crystal  space group  case  functional  E_surf [J/m2]
rock-salt stannous telluride (001)  Fm-3m  12.5 Å thin film  DFT (PBEsol)  0.23